orthorhombic perovskite YScO$_{3}$; PBE0; optical dielectric constant 4.05; min. optical phonon freq. (Γ point) 97 cm^-1; maximum phonon frequency ω$_{max}$ at Γ (with NAC) 716 cm^-1
cobalt telluride (CoTe) in P6$_{3}$/mmc, #194; DFT-r2SCAN; enthalpy of formation -0.04 eV/atom; vs experiment: formation enthalpy -38 kJ/mol (298 K)